Computed values

formula & case & method & Ti–O(ligand) Wiberg bond index & lowest Ti–OH Wiberg bond index & max. WBI(Ti–OH) & smallest Wiberg bond order among the Ti–OH2 bonds & maximum Ti–OH₂ Wiberg bond index \\
\hline
aqueous [Ti(HCO3)(OH)3(H2O)2] & distorted octahedral, singlet, ligand bound by 1 O, protonated at O; ligand, in any protonation state: carbonate & ωB97M-V/SMD//B3LYP-D4 with no outer waters & 0.38 & 0.94 & 1.09 & 0.24 & 0.25 \\